AgAu3O4 (No. 2), P-1 ordered phase, 43% dissimilar pairs; LDA; DOS within ~0.4 eV of E_F: 0.376 states/eV per atom
Ru2Co2Ni5 (C2/m); MACE-MPA-0 (machine-learned potential); volume: 12 Å3/atom
MgZrCoIn (F-43m); LDA; stiffness matrix element C44: 73.49 GPa; Voigt-Reuss-Hill Poisson ratio ν_VRH: 0.316; longitudinal sound velocity v_l (polycrystalline): 5.167 km s⁻¹; isotropic aggregate V_S: 2.678 km s⁻¹; Debye temperature derived from elastic moduli: 353.1 K
Ta2MoGe2Si4 (No. 5), under 6 GPa pressure; rVV10; volume: 15 Å3/atom
YAlCl6 (C2), -2% biaxial strain in the (001) plane; B3LYP; theoretical energy gap: 6.3 eV
AcRuCoO6 (No. 149); r²SCAN; unit-cell parameter a: 5.064 Å; c-axis lattice parameter: 5.308 Å; volumetric mass density: 6.803 g cm⁻³; mean nearest-neighbor separation: 1.952 Å
In4Al2NAs5 (No. 156), under 3 GPa pressure; r²SCAN; unit-cell parameter a: 4.028 Å; c-axis lattice parameter: 19.87 Å; volumetric mass density: 5.365 g cm⁻³; mean nearest-neighbor separation: 2.381 Å; minimum first-shell distance around Al: 1.851 Å; longest Al–neighbour distance in the first coordination sphere: 2.448 Å
Ag9Au (No. 47); PBEsol; formation energy from the elements: 0.0 eV/atom